DFT results

We ran r²SCAN on Sc2CoNi2 (space group Immm, orthorhombic) and found that its Fermi-level density of states is 0.61 per eV per atom.

We ran r²SCAN on CaIrZnAl (space group Amm2, orthorhombic) and found that its Fermi-level density of states is 0.38 per eV per atom.

We ran r²SCAN on Y5MgZn6 (space group Immm, orthorhombic) and found that its Fermi-level density of states is 0.58 per eV per atom.

When Yb8Tl3 (space group P-1, triclinic) is calculated with r²SCAN, the Fermi-level density of states is 0.86 per eV per atom.

We ran r²SCAN+rVV10 on IrIn3F (space group Cmmm, orthorhombic) and found that its Fermi-level density of states is 0.29 per eV per atom.

We ran r²SCAN on Dy3Cu4Sn4 (space group Immm, orthorhombic) and found that its Fermi-level density of states is 0.19 per eV per atom.

We ran r²SCAN on Mg2In5 (space group C2/c, monoclinic) and found that its Fermi-level density of states is 0.45 per eV per atom.

When NaZn13-type LaCu13 is calculated with r²SCAN, the Fermi-level density of states is 0.32 per eV per atom.